| compound | system | functional | remark | infrared band strength per cell for out-of-plane polarisation [km/mol] |
|---|---|---|---|---|
| alpha-cristobalite SiO2 (101) surface carrying 4.9 × 10¹⁴ single silanols/cm² | band of the B-O stretch of O bonded to B and Si (mixed with the B-O stretch of O bonded to B and Hf; one mode per cell) at the reacting site after the step B-O-H* + HfCl4 → B-O-HfCl3* + HCl (earlier: BCl3 binds at O-H and loses Cl as HCl, then H2O replaces the grafted group's Cl with OH, releasing HCl (twice)), A_cell = 1.6 nm² | PBEsol | not checked against measurements; the product may have lower forms | 350 |